## Ag2 F5 Ni1 (space group Pbam)
r²SCAN+U results
calculated whole band gap of the insulating spin: 2.90 eV

## Ni2MnRhO6 (space group R3)
r²SCAN+U results
calculated whole band gap of the insulating spin: 2.07 eV

## Sr3Fe2HfO9 (space group P-3m1)
r²SCAN+U results
calculated whole band gap of the insulating spin: 1.71 eV

## Ba4 O12 Pu1 Ru3 (space group R-3m)
r²SCAN+U results
calculated whole band gap of the insulating spin: 0.92 eV

## Ca3 La2 O14 Sb3 (space group C2/m)
r²SCAN results
calculated whole band gap of the insulating spin: 3.54 eV

## Li1 Nd2 O6 Rh1 (space group P2_1/c)
r²SCAN results
remark: 4f levels left out
calculated whole band gap of the insulating spin: 3.04 eV

## Ag1 Cl8 Na6 (space group Fm-3m)
r²SCAN results
calculated whole band gap of the insulating spin: 4.84 eV

## CdAm6Si2S14 (space group P3)
r²SCAN results
calculated whole band gap of the insulating spin: 2.90 eV

## Co1 Mn2 O9 Sr3 (space group C2/m)
r²SCAN+U results
calculated whole band gap of the insulating spin: 1.19 eV

## O12 Rh2 Y5 (space group C2/m)
r²SCAN results
calculated whole band gap of the insulating spin: 2.67 eV

## Cr1 Cu1 S4 Tl2 (space group Fddd)
r²SCAN results
calculated whole band gap of the insulating spin: 1.73 eV

## Ba3 Ir1 K3 O8 (space group R-3m)
r²SCAN results
calculated whole band gap of the insulating spin: 0.71 eV

## Ca3 Mn2 O12 V3 (space group Ia-3d)
r²SCAN+U results
calculated whole band gap of the insulating spin: 4.39 eV

## Ag1 Ce2 O2 Se2 (space group P-4m2)
r²SCAN results
calculated whole band gap of the insulating spin: 1.14 eV

## F6 Fr2 Gd1 (space group P-62m)
r²SCAN results
calculated whole band gap of the insulating spin: 7.14 eV

## Co1 Mn2 Se4 (space group C2/m)
r²SCAN results
calculated whole band gap of the insulating spin: 0.91 eV